DFT results

An O atom (bonded to 4 In; 3.02 Å from the defect) at an O vacancy (charge 0; the missing O was bonded to 4 In; nearest metals In at 2.0 Å, In at 2.2 Å, In at 2.5 Å, In at 2.5 Å and In at 3.4 Å) in In<sub>2</sub>O<sub>3</sub> (amorphous) was studied in r²SCAN (remark: such values missed their lab check; a learned potential made the glass; it may ionize in a larger cell; the sign means little, as η is near 1), where its electric quadrupole coupling constant C_Q of the O-17 nucleus equals -1.93 MHz and its electric-field-gradient (EFG) asymmetry η equals 0.91.
Within LAK on r2SCAN geometries, an O atom (bonded to 1 In, 1 Ga and 2 Zn; 2.93 Å from the defect) at an O vacancy with one H 4.0 Å away (charge -1; as H on metal; the missing O was bonded to 2 In and 2 Zn; the metals nearest to the vacant site are Ga at 1.6 Å, In at 1.6 Å, Zn at 2.1 Å, Ga at 3.2 Å and Zn at 3.4 Å) in amorphous multicomponent oxide with In, Ga and Zn cations in a mole ratio of 3:1:1 (remark: such values missed their lab check; a learned potential made the glass; it may ionize in a larger cell; metals trap two of the electrons, and in HSE06 such forms are almost never as stable as charge +1; the sign means little, as η is near 1) is found to have an electric quadrupole coupling constant C_Q of the O-17 nucleus of 2.42 MHz.
A Mg atom (bonded to 4 C, and to 3 Mo of the surface) of intact adsorbed MgCp2 on bare Mo(110) slab (coverage 0.89 per nm²) was studied in r2SCAN ΔSCF on r2SCAN+rVV10 geometries (remark: not checked against measurements; partly dissociated, with a bond stretched by over 18%), where its core-level Mg 2p3/2 binding-energy shift (relative to Mg bonded to 10 C in gaseous MgCp2, after adding the adsorbate-free surface's work function) equals -2.24 eV, its initial-state part of the Mg 2p3/2 shift (relative to Mg bonded to 10 C in gaseous MgCp2, after adding the adsorbate-free surface's work function) equals 0.85 eV and its final-state (screening) part of the Mg 2p3/2 shift (relative to Mg bonded to 10 C in gaseous MgCp2, after adding the adsorbate-free surface's work function) equals -3.09 eV.
Zn diffusion in bulk Rh was studied in RPBE (remark: the same calculation in r2SCAN missed its lab check), where its activation energy of diffusion, E<sub>a</sub>, with any defect formation energy included equals 3.24 eV.
In_Ga at the Ga core of the Lomer edge dislocation in GaP [F-43m, #216] (Burgers vector 1/2⟨110⟩, line along ⟨110⟩, glide plane (001), core structure: 5/7 ring, one defect per 15.4 Å of line) was studied in r²SCAN (remark: the crystal between the cell's cores is strongly sheared), where its shortest bond length of In at the dislocation core in the 0 charge state equals 2.57 Å, its Löwdin charge on In at the dislocation core in charge state 0 equals 0.32 e, its distance of the lowest-energy site from the dislocation core centre, charge state 0 equals 3.9 Å and its excess Voronoi volume of its most stable site in the clean dislocation core, for charge state 0 equals 11.0 %.
Within HSE06-D3(BJ)//r2SCAN+rVV10, the reaction O-Si(SiCl3)Cl(OH)* + H2O → O-Si(SiCl3)(OH)2* + HCl (co-reactant's ligand exchange; following O-H* + Si2Cl6 → O-Si(SiCl3)Cl2* + HCl and then O-Si(SiCl3)Cl2* + H2O → O-Si(SiCl3)Cl(OH)* + HCl; the grafted Si is bonded to one O of the surface; SiCl3 = trichlorosilyl) on α-cristobalite SiO2(101) with 4.9 single silanols per nm² (1.63 nm² cell) (remark: r2SCAN+rVV10 missed its lab check on barriers; a higher saddle may lie on the way; a lower path may exist) is found to have an activation energy E<sub>a</sub> measured from the adsorbed state of 1.30 eV, a relative energy of the TS (separated reactants = 0) of 0.55 eV and a reverse activation energy relative to the adsorbed products of 0.94 eV.
Within rev-vdW-DF2//r2SCAN+rVV10, the etch step CCl4(g) → CCl3 (on 2 Mo) + Cl (on 2 Mo), where the CCl3 is held only through its Cl, with no bond from its C to the surface (CCl4 breaking its C-Cl bond) on bare (001) face of beta-phase Mo<sub>2</sub>N (1.44 nm² cell) (remark: not checked against measurements; a far lower form of the product probably exists; its electronic state is in doubt; r2SCAN+rVV10's magnetism here may be an artefact; the surface is metastable, as it has a lower form) is found to have a ΔE from the separated reactants to the product of -2.78 eV.
A lattice O atom given an initial recoil energy in HfO<sub>2</sub> (monoclinic baddeleyite structure, axes a < b < c, β = 99°, bonded to 3 Hf, 192-atom cell at 0 K, kicked along [0.56 1 0.7], 55° from pointing at a bonded neighbour, on a line that passes 0.8 Å from the O atom 2.7 Å ahead, one trajectory after a recoil of 35.7 eV) was studied in r2SCAN molecular dynamics, where its PKA displacement at t = 313.09 fs equals 6.93 Å and its PKA displacement at t = 470.59 fs equals 6.57 Å.
interstitial H near the interface of HfO2 on Si(001) (0.8 Å into the amorphous HfO2 from interface 2, the lower (001) face of Si against HfO2, bonded to 1 O at charge +1, bonded to 2 Hf at charge -1) was studied in r²SCAN (remark: one site in one model; shallow levels aren't counted; its depth differs with its charge), where its equilibrium charge state at E<sub>F</sub> = E<sub>VBM</sub> of Si equals 1 e and its most stable charge state for a Fermi level at the Si conduction-band edge equals -1 e.
A Pt<sub>In</sub> center in InN was studied in DD-RSH-CAM (remark: a further charge may be stable; this method missed its lab check), where its lower limit of the stable charge states equals 0.00 e.
A lattice Al atom given an initial recoil energy in AlAs [F-43m, #216] (bonded to 4 As, 144-atom cell at 0 K, kicked about 3° off [-1-1-1], 68° from pointing at a bonded neighbour, on a line that passes 2.1 Å from the As atom 4.2 Å ahead, one trajectory after a recoil of 9.09 eV) was studied in HSE06 on r2SCAN geometries (remark: not checked against measurements), where its max. PE over trajectory frames (perfect lattice taken as zero) equals 7.99 eV.
a vacancy on the Si site near the SiO<sub>2</sub>-on-4H-SiC(11-20) interface (3.8 Å into the 4H-SiC from interface 1, at a site bonded to 4 C) was studied in HSE06 (remark: one site in one model; one charge is only metastable; this method missed its lab check), where its defect level (-3/-4) above E<sub>V</sub> of 4H-SiC equals 3.41 eV, its E<sub>CBM</sub> − ε(-3/-4) in 4H-SiC equals -0.28 eV, its defect level (-3/-4) above E<sub>V</sub> of a-SiO<sub>2</sub> equals 5.80 eV and its separation between the amorphous SiO<sub>2</sub> conduction-band edge and the -3/-4 trap level, E<sub>C</sub> − E<sub>t</sub> equals 1.67 eV.
wurtzite ZnO with La on 4.17% of the cation sites and compensating vacancies on 2.08% of the cation sites (stress-free, one quasi-random Zn45La2O48 cell, uniform polarization reversal through the layered hexagonal structure) was studied in r2SCAN+rVV10, where its mean anion–cation relative displacement equals 1.260 Å and its effective charge per anion over the polarisation reversal path equals -2.00 e.
Within PBE0-D3(BJ)/SMD//B3LYP-D4, aqueous Sn-O scission with H<sub>2</sub>O<sub>2</sub> as the etching species (no O-O cleavage, Sn(OH)-OSnOH cluster for SnO) (3 further explicit waters, etchant at 1 mol/L, a path on which the metal first binds the new group) (remark: this method missed its lab check; in ωB97M-V/SMD it lies below a neighboring minimum, so is no barrier from that side; includes the metal's uptake of water; the metal may hold too few waters; forms with a further bridge, which can be much lower, were left out) is found to have a Gibbs free energy ΔG at 25 °C of the second transition state, in which the Sn–O bond forms and hydrogen is transferred, referenced to infinitely separated reactants of -70.5 kJ mol⁻¹.
the second transition state in the aqueous oxidation of the Si-Si bond of SiH2-Si on an edge of a ten-atom cage cut from silicon and capped with H, as on a (100) face (a cluster model of silicon) by ClO⁻ (3 further explicit waters, etchant at 1 mol/L, multistep oxidation; at this point: Si-O forms, Si-Si breaks and O-Cl breaks) was studied in B3LYP-D4/C-PCM, where its Si–Si distance to the leaving group equals 2.436 Å and its magnitude of the imaginary frequency ν‡ equals 332 cm^-1.
Within r2SCAN+rVV10, one H2O molecule in amorphous phase of GeSe<sub>2</sub> (at one cell's bottleneck, in a ring of 10 Ge and 10 Se atoms, centred 2.46 Å from the nearest atom of the undisturbed glass, closest contact H to Se 2.33 Å, at the transition state) (remark: a learned potential made the glass; one of the path's saddles is unconfirmed, so the barrier may be too low) is found to have a highest harmonic frequency of the guest (host atoms fixed) of 3780 cm^-1, a 2nd highest harmonic frequency from the guest-only partial Hessian of 3570 cm^-1, a 3rd highest guest harmonic frequency in the frozen-host approximation of 1550 cm^-1, a 4th highest harmonic normal-mode frequency of the gas species with the glass network fixed of 390 cm^-1, a 5th highest harmonic normal-mode frequency of the gas species with the glass network fixed of 330 cm^-1 and a 6th highest harmonic normal-mode frequency of the gas species with the glass network fixed of 250 cm^-1.